(101)-oriented alpha-cristobalite SiO2 with 4.9 Q3 Si-OH surface sites per nm², band of the O-H stretch of weakly hydrogen-bonded OH bonded to Si (one mode per cell) at the reacting site before the step O-HfCl3* + H2 → O-HfHCl2* + HCl (earlier: HfCl4 binds at O-H and loses Cl as HCl), A_cell = 1.6 nm² by r²SCAN+rVV10 (remark: not checked against measurements) -> IR intensity per cell with the field normal to the surface 77 km/mol